Computed values

HfGeSi2O8 [Pm], +3% biaxial strain in the (010) plane, other dimensions held | PBEsol | hole effective mass (harmonic mean over directions) 1.740 m_e | strain energy Es 25.59 meV atom⁻¹ | direction-averaged in-plane stress σip (positive for tension) 13.69 GPa
GeTiO3 [Pm-3m] | PBE (remark: doubtful) | hole effective mass (harmonic mean over directions) 1.472 m_e
Zn2CdGa2GeO8 [Cm], -1% uniaxial strain along [010] | WC (remark: doubtful) | hole effective mass (harmonic mean over directions) 2.279 m_e
InAlPAs [Pm] | PBEsol | hole effective mass (harmonic mean over directions) 0.185 m_e
ordered Mg0.25Zn0.75O [P3m1], +1% biaxial strain in the (0001) plane | r2SCAN | hole effective mass (harmonic mean over directions) 0.760 m_e | strain energy Es 1.635 meV atom⁻¹ | direction-averaged in-plane stress σip (positive for tension) 2.187 GPa
KCu3O2 [R-3m], at 2.5 GPa | PBE+D3(BJ) | hole effective mass (harmonic mean over directions) 3.485 m_e
W2SSeTe2 [P3m1] | r2SCAN+rVV10 | hole effective mass (harmonic mean over directions) 0.902 m_e
CsCl-type CsBr [Pm-3m], at 4 GPa | PBE+D3(BJ) | hole effective mass (harmonic mean over directions) 0.870 m_e
NaPF4 [R-3m] | LDA | hole effective mass (harmonic mean over directions) 3.466 m_e | arithmetic mean of the Voigt and Reuss shear moduli 14.62 GPa | Young's modulus (Voigt–Reuss–Hill average) 41.29 GPa | elastic stiffness coefficient c11 106.7 GPa | elastic stiffness coefficient c12 91.50 GPa
trigonal tellurium | r2SCAN+rVV10 (remark: doubtful: the gap is so narrow that the bands may be inverted) | hole effective mass (harmonic mean over directions) 0.118 m_e [measured: hole mass = 0.19 m_e (density-of-states)]
AlB7As8 [Fmm2] | PBE+D3(BJ) (remark: doubtful: the gap is so narrow that the bands may be inverted) | hole effective mass (harmonic mean over directions) 0.563 m_e
PbS2O5 [P2_1/c], +3% biaxial strain in the (001) plane, other dimensions held | PBEsol | hole effective mass (harmonic mean over directions) 1.741 m_e | strain energy Es 2.307 meV atom⁻¹ | direction-averaged in-plane stress σip (positive for tension) 1.087 GPa